DFT results

compound & symmetry & system & experimental value & method & remark & result \\
\hline
WMoSi$_4$ & #123 & - & - & PET-OMAD-S (machine-learned potential) & - & formation energy from the elements -0.52 eV per atom \\
KAlTi$_2$O$_6$ & #38 & - & - & PBEsol & - & a 6.858 angstrom; lattice parameter b 5.478 angstrom; unit-cell parameter c 8.509 angstrom; ρ$_{calc}$ 2.679 g cm⁻³; avg. NN distance r$_{NN}$ 1.861 angstrom; separation of the closest pair of atoms 1.759 angstrom \\
Li2ReCl6 & R-3 & sheet, 2 layers & - & PBE+D3(BJ) & - & avg. NN distance r$_{NN}$ 2.403 angstrom; out-of-plane distance between the outermost atoms 8.541 angstrom; average interlayer spacing 5.797 angstrom \\
Zn$_6$MoWN$_8$ & #6 & - & - & PBEsol & - & conduction-band effective mass 1.45 m0 \\
3R-molybdenum disulfide & #160 & freestanding sheet, layer count 2 & - & PBEsol & doubtful & conduction-band effective mass 0.77 m0 \\
zinc-blende aluminum phosphide & #216 & - & band gap 2.45 eV (300 K) & HSE06 & - & calculated bandgap 2.38 eV \\
TaNb$_3$ (1 1 0) & #225 & 4.6 Å slab & - & LDA & - & WF 4.98 eV \\
Fe$_3$Ni$_2$ (1 1 0) & #12 & 11.3 Å slab & - & PBEsol & - & specific surface energy 2.58 J m-2 \\
Cd3SSeTe & #8 & - & - & PBEsol & - & compression modulus 51 GPa \\
manganese aluminum boride MAB phase (1 0 0) & - & 8.6 Å slab & - & PBEsol & - & total magnetic moment per atom 0.51 μB per atom \\
LuYO$_3$ (11$\bar{2}$0) & #156 & 3.6 Å slab & - & PBEsol & - & calculated minimum vertical band gap 3.120 eV \\
Mo$_2$S$_2$SeTe & #156 & P$_{\mathrm{Se}}$, substituted fraction x = 1/4 & - & LDA & doubtful: it includes the strain energy of another functional's geometry & substitution energy 1.12 eV \\